W2C (space group No. 162), solute Nb atoms, rich limits set by the pure elements or spontaneous vacancies, ignoring other compounds by optB86b-vdW on r²SCAN geometries (remark: the same calculation in r2SCAN missed its lab check) -> equilibrium activation energy of diffusion by W vacancies, from its most stable site (W-rich) 4.70 eV, equilibrium activation energy of diffusion by W vacancies, from its most stable site (C-rich) 4.62 eV